Within HSE06, V_{S}^{0} (3-fold site) in AuSbS2 [#2] (relative to the pure elements, supercell of 32 atoms) (remark: doubtful: it includes the strain energy of another functional's geometry) is found to have a defect formation enthalpy ΔHf of 1.6 eV.
V_{Rh}^{0} (site 3 of 3) in Ca2Rh4Sn3Sb [#115] (relative to the pure elements, supercell of 30 atoms) was studied in r²SCAN, where its defect formation enthalpy ΔHf equals 1.0 eV.
V_{Cu}^{0} (next to 4 Ag and 8 Cu) in AgCu3 [#123] (32-atom supercell, Cu-rich conditions) was studied in optB86b-vdW (remark: doubtful: it includes the strain energy of another functional's geometry), where its defect formation enthalpy ΔHf equals 0.9 eV.
Sb_{P}^{0} (site 2 of 3) in In7P3As3Sb [#44] (relative to the pure elements, supercell of 28 atoms) was studied in HSE06 (remark: doubtful: it includes the strain energy of another functional's geometry), where its defect formation enthalpy ΔHf equals 0.4 eV.
Zn_{i}^{0} in ordered Cd0.625Zn0.375Se [#8] (relative to the pure elements, supercell of 32 atoms) was studied in PBEsol, where its defect formation enthalpy ΔHf equals 1.7 eV.
Within PBEsol, a neutral Ni-on-Ge antisite (site 1 of 3) in Pd2Ni12Ge7 [P-6] (42-atom cell, from the pure elements) is found to have a defect formation enthalpy ΔHf of 2.1 eV.
Within HSE06, a neutral Al-on-Co antisite in CoAl11 [P-3m1] (48-atom cell, Co-rich) (remark: doubtful: it includes the strain energy of another functional's geometry) is found to have a defect formation enthalpy ΔHf of 0.8 eV.
Al_{In}^{0} (5-fold site) in ordered In1.5Al0.5O3 [#187] (relative to the pure elements, supercell of 30 atoms) was studied in HSE06 (remark: doubtful: it includes the strain energy of another functional's geometry), where its defect formation enthalpy ΔHf equals -4.6 eV.
Zr_{Ir}^{0} (site 1 of 2) in ZrTaIr6 [#123] (relative to the pure elements, supercell of 32 atoms) was studied in HSE06 (remark: doubtful: it includes the strain energy of another functional's geometry), where its defect formation enthalpy ΔHf equals 1.0 eV.
V_{S}^{0} (next to 4 Cd) in ordered Cd0.75Zn0.25S0.5Te0.5 [#25] (relative to the pure elements, supercell of 32 atoms) was studied in LDA (remark: doubtful: it includes the strain energy of another functional's geometry), where its defect formation enthalpy ΔHf equals 3.0 eV.
Within PBEsol, a neutral Sc vacancy in YSc2InN4 [Pmmm] (32-atom cell, from the pure elements) (remark: doubtful) is found to have a defect formation enthalpy ΔHf of 8.7 eV.
Ru_{Ti}^{0} (site 1 of 3) in Ti5TaRu6 [#71] (relative to the pure elements, supercell of 24 atoms) was studied in r2SCAN+rVV10, where its defect formation enthalpy ΔHf equals 2.8 eV.
A neutral Ta vacancy in LiSr3TaO6 [R-3c] (44-atom cell, from the pure elements) was studied in r²SCAN (remark: doubtful: it includes the strain energy of another functional's geometry), where its defect formation enthalpy ΔHf equals 17.5 eV.
V_{Sn}^{0} in La5Ag2Sn [#140] (relative to the pure elements, supercell of 32 atoms) was studied in PET-OMAD-S (machine-learned potential), where its defect formation enthalpy ΔHf equals 2.8 eV.
Within r²SCAN, Cd_{i}^{0} in ordered CdS0.5Te0.5 [#122] (relative to the pure elements, supercell of 40 atoms) is found to have a defect formation enthalpy ΔHf of 2.2 eV.
V_{Sn}^{0} in SrSnS2 [#31] (relative to the pure elements, supercell of 32 atoms) was studied in N12, where its defect formation enthalpy ΔHf equals 0.7 eV.
Mo_{Zr}^{0} (12-fold site) in Zr4MoIn3 [#123] (relative to the pure elements, supercell of 32 atoms) was studied in r2SCAN+D3(BJ), where its defect formation enthalpy ΔHf equals 2.1 eV.
V_{Sc}^{0} in ScCo2In [#123] (relative to the pure elements, supercell of 32 atoms) was studied in r²SCAN, where its defect formation enthalpy ΔHf equals 4.1 eV.
Within PET-OMat-S (machine-learned potential), V_{La}^{0} in LaFeCoB2 [#119] (relative to the pure elements, supercell of 25 atoms) is found to have a defect formation enthalpy ΔHf of 3.1 eV.
Cd_{Sn}^{0} in ordered Cd1.5Zn0.5SnO4 [#44] (relative to the pure elements, supercell of 28 atoms) was studied in r²SCAN, where its defect formation enthalpy ΔHf equals 4.8 eV.
Within HSE06, O_{i}^{0} in SrZnSbF [#129] (relative to the pure elements, supercell of 32 atoms) (remark: doubtful: it includes the strain energy of another functional's geometry) is found to have a defect formation enthalpy ΔHf of -1.5 eV.
Within r²SCAN, V_{Ca}^{0} (site 1 of 2) in Ca4HfNb3N8 [#166] (relative to the pure elements, supercell of 32 atoms) is found to have a defect formation enthalpy ΔHf of 2.7 eV.
Within MACE-MPA-0 (machine-learned potential), V_{Hf}^{0} in ScHf2Co4Si4 [#12] (relative to the pure elements, supercell of 33 atoms) is found to have a defect formation enthalpy ΔHf of 4.1 eV.
Within rVV10, Ga_{Pt}^{0} in Mg3Pt2PdGa3 [#157] (relative to the pure elements, supercell of 27 atoms) (remark: doubtful: it includes the strain energy of another functional's geometry) is found to have a defect formation enthalpy ΔHf of 1.8 eV.
Within LDA, I_{Te}^{0} (next to 1 Cr and 2 Te) in CrTe2I [#12] (relative to the pure elements, supercell of 24 atoms) (remark: doubtful: it includes the strain energy of another functional's geometry) is found to have a defect formation enthalpy ΔHf of -0.1 eV.
Cu_{Sn}^{0} in Pd2CuSn [#123] (relative to the pure elements, supercell of 32 atoms) was studied in r2SCAN+rVV10, where its defect formation enthalpy ΔHf equals 0.6 eV.
V_{Y}^{0} (14-fold site) in Y5Ag2In [#140] (relative to the pure elements, supercell of 32 atoms) was studied in PBEsol, where its defect formation enthalpy ΔHf equals 1.7 eV.
V_{Sc}^{0} in ScTi2Ru3 [#123] (relative to the pure elements, supercell of 54 atoms) was studied in HSE06 (remark: doubtful: it includes the strain energy of another functional's geometry), where its defect formation enthalpy ΔHf equals 5.2 eV.
Within LDA, Cu_{Ag}^{0} in AgCuZn2 [#119] (relative to the pure elements, supercell of 36 atoms) (remark: doubtful: it includes the strain energy of another functional's geometry) is found to have a defect formation enthalpy ΔHf of 0.1 eV.
A neutral Ir vacancy in ScIrCoB2 [I-4m2] (25-atom cell, from the pure elements) was studied in PBEsol, where its defect formation enthalpy ΔHf equals 3.4 eV.
V_{Ga}^{0} in Fe2NiGa [#123] (relative to the pure elements, supercell of 32 atoms) was studied in MACE-MPA-0 (machine-learned potential), where its defect formation enthalpy ΔHf equals 2.4 eV.
Mg_{Zn}^{0} (site 2 of 2) in MgZn2O3 [#31] (relative to the pure elements, supercell of 48 atoms) was studied in optB86b-vdW (remark: doubtful: it includes the strain energy of another functional's geometry), where its defect formation enthalpy ΔHf equals -2.5 eV.